Simulation summary

cubic GaP, Y_Ga defect, neutral charge state by r2SCAN -> diagonal element of the isotropic on-site force-constant matrix of Y 11.3 eV/Å²
H2 adsorption complex on hydroxylated m-HfO2(-111) (2.3 terminal OH/nm², 2.3 bridging OH/nm², 2.3 H2O/nm²), non-dissociative adsorption, θ = 0.76 nm⁻² by r²SCAN+rVV10 -> Q_Bader(adsorbate), net 0.01 e, vacuum energy level shift on adsorption -0.07 eV
SiH3SiHSiH3 adsorbed on Si-terminated NiSi2(111) by rev-vdW-DF2 -> shortest adsorbate-surface Si-Si bond length 2.35 Å, r_max(Si–H), adsorbate-internal bonds 1.51 Å, d_Si–Si of the adsorbed species 2.35 Å
intermediate in the gas-phase ligand-exchange reaction Nb(CH3)3Cl2 + BH3 → NbH(CH3)3Cl + BH2Cl, singlet state, after bond formation but before bond cleavage by ωB97X-D3(BJ) -> ΔS with respect to the free reactants at 298 K and 1 bar -172.7 J/(mol K), length of the extra niobium-boron bond connecting the two reaction partners 2.33 Å, Nb-B Mayer bond order (extra bond between the reactants) 0.44, length of the extra niobium-hydrogen bond connecting the two reaction partners 2.01 Å, Nb-H Mayer bond order (extra bond between the reactants) 0.27, Hirshfeld charge of the first reactant fragment 0.12 e
calcium- and niobium-codoped wurtzite GaN, with 33.3% and 16.7% of cation sites occupied, respectively, cell and ions relaxed to zero stress, single Ga24Ca16Nb8N48 SQS cell by r²SCAN+rVV10 (remark: this method missed its lab check) -> optical dielectric constant normal to the c-axis 6.11, optical dielectric constant along the c-axis 6.17
α-quartz SiO2(0001) surface with 9.7 geminal OH groups per nm², etch step (*O)Si(OH)3 + H3PO4(g) → *OH + Si(OH)3(OPO(OH)2)(g) (H3PO4 breaking the last Si-O back bond; once the site has reacted with 1 H2O), 1.44 nm² surface cell by HSE06-D3(BJ)//r²SCAN+rVV10 with a CCSD(T) cluster correction (remark: not checked against measurements) -> reactant adsorption energy (negative if bound) -1.15 eV, reaction energy ΔEr (free reactants → free products) 0.57 eV, ΔE (separated reactants → adsorbed products) -0.87 eV, E_des of the gaseous product 1.45 eV
wurtzite AlN with Hf on 6.25% of the cation sites and compensating vacancies on 2.08% of the cation sites, stress-free, one quasi-random Al44Hf3N48 cell by r²SCAN+rVV10 (remark: not checked against measurements) -> cell parameter a 3.138 Å, c-axis length 4.995 Å
gas-phase ion-pair formation e⁻ + MoO2(OMe)2 → MoO2(OMe)⁻ + OCH3⁺ (rearranged) + e⁻ by B2GP-PLYP-D3(BJ)//ωB97X-D3(BJ) (remark: not checked against measurements) -> thermochemical threshold at 0 K 9.76 eV
clean (111) surface of copper, tricarbonyl(trimethylenemethane)ruthenium adsorbed on a full inhibitor layer of 2,2,6,6-tetramethyl-3,5-heptanedione (enol) (bound by Hthd → C11H19O2* + ½ H2; 1.3 per nm²), less one molecule per cell,, 1.48 nm² supercell by transition-state theory on r²SCAN+rVV10 (remark: not checked against measurements; the inhibitors move aside, over an unknown barrier; with estimated vibrations) -> Arrhenius Ea for molecular desorption at 250 °C 1.29 eV, log10 of the desorption prefactor of the molecularly adsorbed species in s⁻¹ at 250 °C 17.6, log10(k_des/s⁻¹) for molecular desorption at 150 °C 2.2, log10(k_des/s⁻¹) for molecular desorption at 250 °C 5.2, log10(k_des/s⁻¹) for molecular desorption at 350 °C 7.2
TiN(223) slab [Fm-3m, #225], unreconstructed stepped surface with N-terminated (111) terraces, edge termination favoured by PBEsol at midpoint chemical potentials, minimum coordination number 3 (on N), N-deficient by 0.33 atoms per period vs. bulk and terraces by LDA on rescaled PBEsol geometries (remark: not checked against measurements) -> specific surface energy (chemical potentials midway between the pure elements' limits) 3.70 J m⁻²
VSi2(11-21) slab [P6222, #180], outer planes as cut: VSi2/Si/VSi/VSi2 at depths of 0.0/1.4/1.5/1.8 Å by rev-vdW-DF2 (remark: not checked against measurements) -> work function φ 4.61 eV [observed: VSi2 (P6222): work function = 3.2 eV (298 K)]
GaN [P63mc, #186], WZ, isotropic in-plane tensile strain in (11-20), out-of-plane σzz = 0 by r2SCAN (remark: past the first instability in r2SCAN) -> perpendicular strain ε⊥ at an in-plane biaxial strain of 14% -4.0 %, perpendicular strain ε⊥ at an in-plane biaxial strain of 16% -3.9 %, perpendicular strain ε⊥ at an in-plane biaxial strain of 18% -3.8 %
Mo3Al [Pm-3n, #223], Al_Mo defect by PBEsol + dilute-defect thermodynamics (remark: not checked against measurements) -> E_f,eff (low T, stoichiometric composition) 1.36 eV
aqueous conversion of [Hf(C6H5O7)(OH)(H2O)3] (capped trigonal prismatic, singlet, ligand bound by 1 alcohol O and 2 carboxyl O, protonated at carboxyl O) to [Hf(C6H5O7)(OH)(H2O)4] (square antiprismatic, singlet, ligand bound by 1 alcohol O and 2 carboxyl O, protonated at carboxyl O), balanced by liquid water; ligand, in any protonation state: citrate by ωB97M-V/SMD//B3LYP-D4 with 12 explicit outer waters and a learned potential's vibrations (remark: not checked against measurements; unsure by about 10 kJ/mol) -> standard Gibbs energy change (ΔG°, 25 °C) 3.0 kJ mol⁻¹
InGaZnO4 (amorphous, low density, 4.75 g/cm³), In atom (bonded to 3 O and 1 H; to 4 O without the defect; 1.77 Å from the defect) at an O vacancy holding one H (charge +1; as H on metal; the missing O was bonded to 1 In, 1 Ga and 1 Zn; nearest metals In at 2.0 Å, Zn at 2.0 Å, Ga at 3.4 Å, In at 3.6 Å and Zn at 4.1 Å) by LAK on r²SCAN geometries (remark: such values missed their lab check, which had only other elements; a learned potential made the glass) -> quadrupole coupling constant C_Q of ¹¹⁵In 364 MHz
monoclinic Ga2O3, V_Ga defect, at the Ga site with 4 O neighbors (average distance 1.84 Å), spin moment 2 μB in the -1 charge state and 1 μB in the -2 charge state, with the -1 charge state in a metastable structure by HISS + one-dimensional multiphonon theory with HSE06 coupling (remark: one charge is never the lowest (negative U); the host also self-traps holes; from an extrapolated curve; near or past the s-wave limit, so it only shows fast capture; depends on where the coupling is taken; such values missed their lab check badly, and real capture can be far faster) -> hole capture cross section by direct multiphonon emission at 300 K for the defect in charge state -2 1.7e-14 cm²